Crystal & System & Theory & Remark & Result \\
\hline
BP (F-43m) with 6.25% of the B atoms replaced by Si (2.7×10²¹ cm⁻³) & neutral dopants arranged periodically, fixed undoped r2SCAN cell, without spin-orbit interaction & r2SCAN & not checked against measurements & Fermi level above the conduction band edge (undoped host with as many electrons in jellium) 0.469 eV \\
2H-MoSe₂ (P63/mmc) with a substitutional Re_Mo density of 6.7×10²⁰ cm⁻³ (4.17% of the Mo sublattice) & layered bulk crystal, periodic neutral dopants, pristine r2SCAN+rVV10 cell, no SOC & LAK on r2SCAN+rVV10 geometries & not checked against measurements; the sampled k-points may miss some valleys & Fermi level above the conduction band edge (undoped host with as many electrons in jellium) 0.131 eV \\
MgZnO₂ (space group 26, Pmc2₁) with an Si concentration of 6.6×10²⁰ cm⁻³ on Mg sites (3.12% of them) & ordered alloy, periodic dopants in charge state q = 0, undoped lattice parameters from r2SCAN, w/o SOC & TASK on r2SCAN geometries & not checked against measurements; the Fermi level is uncertain & Fermi level above the conduction band edge 1.036 eV \\
Zn₂SnO₄ (P₄₁₂₂) with substitutional Mo_Zn on 3.12% of Zn sites, 7.7×10²⁰ /cm³ & ordered array of neutral impurities, 6 nearest-neighbor O, pure host's r2SCAN lattice, spin-orbit coupling neglected & LAK on r2SCAN geometries & not checked against measurements & Fermi level above the conduction band edge (undoped host with as many electrons in rigid bands) 0.945 eV; density of states at the Fermi level (undoped host with as many electrons in rigid bands) 1.5e+21 per eV per cm³ \\
P-4m2 phase of GaAlAs₂ in which silicon substitutes for 12.5% of the gallium atoms (1.4×10²¹ dopants per cm³) & ordered alloy, periodic dopants in charge state q = 0, undoped lattice parameters from r2SCAN, w/o SOC & LAK on r2SCAN geometries & not checked against measurements; the sampled k-points may miss some valleys & Fermi level above the conduction band edge (undoped host with as many electrons in jellium) 0.496 eV \\
O_N-doped cubic BN (F-43m) at 6.25% N-site occupancy (5.3×10^21 cm^-3) & neutral dopants arranged periodically, fixed undoped r2SCAN cell, without spin-orbit interaction & HSE06 on r2SCAN geometries & not checked against measurements & Fermi level above the conduction band edge (undoped host with as many electrons in rigid bands) 1.160 eV; density of states at the Fermi level (undoped host with as many electrons in rigid bands) 7.8e+21 per eV per cm³ \\
anatase TiO2 (I41/amd) with W on 3.12% of the Ti sites (9.1×10²⁰ cm⁻³) & periodic array of neutral dopants, at the undoped r2SCAN lattice, no spin-orbit coupling & LAK on r2SCAN geometries & not checked against measurements; the band is ill-defined at some k-points; the Fermi level is uncertain & Fermi level above the conduction band edge 0.453 eV \\
GaSb (F-43m) with Si on 6.25% of the Ga sites (1.1×10²¹ cm⁻³) & periodic array of neutral dopants, at the undoped r2SCAN+rVV10 lattice, no spin-orbit coupling & HSE06 on r2SCAN geometries & not checked against measurements; the sampled k-points may miss some valleys & Fermi level above the conduction band edge 0.669 eV \\
F-doped Zn₂SnO₄ (P₄₁₂₂), 6.25% F_O, 3.1×10²¹ cm⁻³ & neutral dopants in a periodic supercell, site with 3 Zn and 1 Sn neighbours, lattice fixed at the undoped host's r2SCAN values, site symmetry 1, without spin-orbit coupling & LAK on r2SCAN geometries & not checked against measurements; another form is close in energy, and other methods may prefer it & Fermi level above the conduction band edge (undoped host with as many electrons in jellium) 1.916 eV \\
GaAlAs2 (P-4m2) with Se on 1.56% of the As sites (3.4×10²⁰ cm⁻³) & ordered alloy, periodic array of neutral dopants, at the undoped r2SCAN lattice, no spin-orbit coupling & TASK on r2SCAN geometries & not checked against measurements; the sampled k-points may miss some valleys & Fermi level above the conduction band edge 0.360 eV \\
Cl_Se-doped wurtzite CdSe (P63mc, 2.78% of Se sites, 4.9×10²⁰ cm⁻³) & neutral dopants in a periodic supercell, lattice constants fixed at the undoped r2SCAN+rVV10 values, without SOC & HSE06 on r2SCAN geometries & not checked against measurements & Fermi level above the conduction band edge (undoped host with as many electrons in jellium) 1.124 eV \\
α-Ga₂O₃ (R-3c) with Hf at 3.12% of the Ga positions and a dopant density of 1.3 × 10²¹ /cm³ & neutral dopants arranged periodically, fixed undoped r2SCAN cell, without spin-orbit interaction & r2SCAN & not checked against measurements & Fermi level above the conduction band edge (undoped host with as many electrons in jellium) 1.284 eV \\